DFT results

| crystal | case | theory | remark | d(F–B) for the nearest B atom among the neighbours of F and of its original site [angstrom] | k<sub>stretch</sub>(F–B) for the B closest to F among those adjacent to it or to its initial site [eV/Å²] | fluorine–boron separation (2nd–4th closest B atoms neighbouring F or its initial position) [angstrom] | longitudinal spring constant between fluorine and its 2nd through 4th nearest boron atoms among the neighbors of its relaxed and initial positions [eV/Å²] |
|---|---|---|---|---|---|---|---|
| cubic BAs | fluorine on the arsenic site, neutral, F relaxed off-center | DFT (PBEsol) | from a small supercell, whose images affect the defect strongly | 1.42 | 17.8 | 2.58 | 0.1 |